Simulation summary

Q: What does r²SCAN+rVV10 give for triclinic C14H14O3S (space group P-1, triclinic)?
A: The formation energy from the elements is -0.19 eV/atom.

Task: estimate the r²SCAN+rVV10 result for monoclinic BiSc6Te5 (space group C2/m, monoclinic).
Answer: average QTAIM charge of Bi -1.63 e, average QTAIM charge of Sc 1.52 e and average QTAIM charge of Te -1.49 e

Q: What does r²SCAN give for rhombohedral SrMg2ZnIn4 (space group R-3m, rhombohedral)?
A: The zinc 3d occupation number per atom is 10, the Zn 3d-band center vs. E_F (occupied states) is -7.58 eV, the indium 5s occupation number per atom is 1.5, the In 5s-band center vs. E_F (occupied states) is -5.17 eV, the indium 5p occupation number per atom is 2.7 and the In 5p-band center vs. E_F (occupied states) is -2.58 eV.

Task: estimate the r²SCAN result for LuRh (space group Pm-3m).
Answer: ratio of absorption cross-section to particle volume for a small sphere suspended in water at wavelengths of 400 to 700 nm 27 μm²/μm³ and ratio of absorption cross-section to particle volume for a small sphere suspended in water at wavelengths of 700 to 1350 nm 5.6 μm²/μm³

Q: What does r²SCAN give for monoclinic Na2NpO2F4 (space group C2/m, monoclinic)?
A: The Np-projected spin moment magnitude from a calculation with spin-orbit coupling is 0.74 Bohr magnetons.

Q: What does r²SCAN give for cubic AgGa3 (space group Pm-3m, cubic)?
A: The ratio of absorption cross-section to particle volume for a small sphere suspended in water at wavelengths of 400 to 700 nm is 4.8 μm²/μm³ and the ratio of absorption cross-section to particle volume for a small sphere suspended in water at wavelengths of 700 to 1350 nm is 1.4 μm²/μm³.

Task: estimate the HSE result for monoclinic BaCrCl4 (space group C2/m, monoclinic).
Answer: calculated smallest valence-to-conduction band separation at the same k-point 4.34 eV

Q: What does r²SCAN give for orthorhombic La2Rh5Cu5 (space group Pmmm, orthorhombic)?
A: The perceptual lightness L* is 83, the colour parameter a* is 0.00, the color parameter b* is 5 and the chroma in the CIE L*a*b* colour space is 5.

Task: estimate the r²SCAN result for Sc2Au8Al (space group Immm).
Answer: unscreened Drude plasma frequency ħω_p 4.61 eV, smallest eigenvalue of the unscreened plasma frequency tensor 2.92 eV, lowest bulk plasmon energy 11.53 eV, plasmonic quality factor −ε_1/ε_2 at 633 nm 0.22, solar absorptance of an opaque sample 37 % and daylight transmittance of a 10 nm film 23 %

Q: What does r²SCAN+rVV10 shifted to the HSE06 gap give for monoclinic C12H12F6N2O4Si (space group P2_1/c, monoclinic)?
A: The direct absorption edge (α = 1 μm⁻¹) is 4.81 eV, the calculated optical absorption onset relative to E_g is 0.25 eV, the direct absorption edge (α = 10 μm⁻¹) is 5.04 eV, the α_direct at λ = 589 nm is 0.00 per μm and the ideal solar conversion efficiency of a 0.5 micron thick PV cell without phonon-assisted absorption is 0.0 %.

Q: What does r²SCAN+rVV10 give for triclinic C15H19ClO3 (space group P-1, triclinic)?
A: The rate of change of the band gap with pressure is -57.5 meV/GPa, the calculated change in band gap per unit volumetric strain is 0.53 eV, the calculated dE_g^dir/d ln V is 0.50 eV and the bulk modulus is 9.2 GPa.

Task: estimate the r²SCAN result for NiPd2Cu (space group Fm-3m).
Answer: ε_2^inter(0.5 eV) 62, ε_2^inter(0.75 eV) 32, ε_2^inter(1 eV) 49, ε_2^inter(1.25 eV) 49, ε_2^inter(1.5 eV) 34 and ε_2^inter(2 eV) 19

Task: estimate the r²SCAN+rVV10 result for Sr2ZnInN (space group P21/m).
Answer: Sr-4d N(E_F) per eV per Sr atom 0.20, Zn-3d N(E_F) per eV per Zn atom 0.014, In-5s N(E_F) per eV per In atom 0.032, In-5p N(E_F) per eV per In atom 0.94 and N-2p N(E_F) per eV per N atom 0.11

Q: What does r²SCAN+U give for Ce2I3Br2 (space group C2/m)?
A: The Ce-projected spin moment magnitude from a calculation with spin-orbit coupling is 1.38 Bohr magnetons and the net μ_spin (SOC) is 2.98 μB per formula unit.

Q: What does r²SCAN+rVV10 give for Cu2MnSnTe4 (space group I-42m)?
A: The EFG tensor eigenvalue V_zz for Cu is -0.50 ×10²¹ V/m², the η of the EFG at Cu is 0.01, the magnitude of the Cu quadrupole coupling constant is 2.66 MHz, the position of the highest-frequency peak in the copper NQR spectrum is 1.33 MHz, the EFG tensor eigenvalue V_zz for Mn is -0.33 ×10²¹ V/m² and the η of the EFG at Mn is 0.05.

Task: estimate the r²SCAN + spin-orbit coupling result for triclinic C13H20O3 (space group P-1, triclinic).
Answer: valence-band spin splitting 0.00 meV, VB spin-splitting coefficient α 0.00 eV Å, SOC-induced conduction-band spin splitting 0.00 meV and SOC-induced spin-splitting parameter α (conduction band) 0.00 eV Å